compound & space group & system & functional & onset of the high-absorption region (α ≥ 10/μm) [eV] & reflectance at 589 nm [%] & refractive index n (λ = 589 nm) & 589 nm extinction coefficient & refractive index n (λ = 193 nm) & 193 nm extinction coefficient \\
\hline
MgAl2HfO6 & No. 164 & - & r²SCAN+D3(BJ) & 5.851 & 9.222 & 1.872 & 0.000 & 2.348 & 0.576 \\
Y5AgSe8 & I-4 & +2.25% shear strain between [001] and [100] & HSE12s & 2.996 & 26.64 & 3.134 & 0.000 & 1.959 & 2.003 \\
Y2ScAlO6 & No. 148 & - & DFT (PBEsol) & 5.198 & 14.25 & 2.213 & 0.000 & 2.820 & 0.998 \\
SNF & No. 114 & - & rev-vdW-DF2 & 4.062 & 12.19 & 2.073 & 0.000 & 1.893 & 0.579 \\
rhombohedral AgBiSe2 & R-3m & at 1.5 GPa & r2SCAN meta-GGA & 1.616 & 59.33 & 6.904 & 2.329 & 1.018 & 1.487 \\
KNaCu2C4 & No. 123 & - & DFT (PBEsol) & 2.015 & 23.79 & 2.764 & 0.584 & 1.589 & 0.582 \\
Li2BaSiO4 & I-42m & -2% biaxial strain in the (100) plane & evGW@r²SCAN & 9.054 & 6.016 & 1.650 & 0.000 & 1.786 & 0.000 \\
MoPF6 & No. 148 & - & r2SCAN meta-GGA & 3.693 & 11.54 & 2.029 & 0.000 & 1.382 & 0.175 \\